Simulation summary

Within r2SCAN ΔSCF on r2SCAN+rVV10 geometries, a surface O atom (bonded to Hf, and to Si of the adsorbate; accepting an H bond from O; level with the adsorbate-free surface's top heavy atom) beside reacted SiMe2Cl2 (split into C2H6ClSi (on O) and Cl (on Hf)) on amorphous HfO2 with 6.7 OH per nm² (coverage 0.84 per nm²) (remark: its lab check passed, but had no case like this; one small patch, and a learned potential made the glass; other products may be lower) is found to have a binding energy E_b of the oxygen 1s level with respect to the vacuum level of the surface without adsorbates (calibrated to one measured line) of 535.54 eV, an E_B(O 1s) − E_B(substrate O 1s) of 1.19 eV, an O 1s initial-state shift vs. the substrate line of 0.36 eV and a screening component of the substrate-referenced oxygen 1s binding-energy shift of 0.83 eV. A surface O atom (bonded to H and Si, and to W of the adsorbate; donating an H bond to O; 0.2 Å below the adsorbate-free surface's top heavy atom) beside intact adsorbed WO2Cl2 on low-cristobalite SiO2 (101) facet terminated by single silanols at 4.9/nm² (coverage 0.61 per nm²) was studied in PBEsol ΔSCF on r2SCAN+rVV10 geometries (remark: its lab check passed, but had no case like this), where its binding energy E_b of the oxygen 1s level with respect to the vacuum level of the surface without adsorbates (calibrated to one measured line) equals 538.86 eV and its E_B(O 1s) − E_B(substrate O 1s) equals 0.92 eV.